Computed values

ωB97X-D3(BJ) gives the reaction of SiHClF2 with HF to form SiHF3 and HCl in the gas phase a length of the first reactant's silicon–chlorine bond undergoing reaction of 2.02 angstrom, a MBO(Si–Cl) for the reacting bond in the first reactant of 1.23, a Si partial charge in the first reactant (Hirshfeld scheme) of 0.52 e, a length of the reacting H–F bond in the second reactant of 0.93 angstrom and a MBO of the reacting H–F bond in reactant 2 of 0.97. ωB97X-D3(BJ) predicts that the gas-phase oxidative-addition pathway from Ru(CH2CHCHCH2)(CO)2 + SiH2Cl2 to Ru(CH2CHCHCH2)(SiH2Cl)Cl(CO)2 has a silicon–chlorine distance across the broken bond in the product of 2.84 angstrom, a Mayer bond order between the formerly bonded Si and Cl atoms in the product of 0.12 and a MBO of the newly formed Ru–Si bond in the product of 0.84. ωB97X-D3(BJ) predicts that the product complex of the gas-phase ligand exchange TiH2CpCl + SiH4 → TiH3Cp + SiH3Cl (spin singlet) has a r(Si–Cl) for the bond made in the reaction of 2.09 angstrom and a Si–Cl Mayer BO (bond made in the reaction) of 1.10.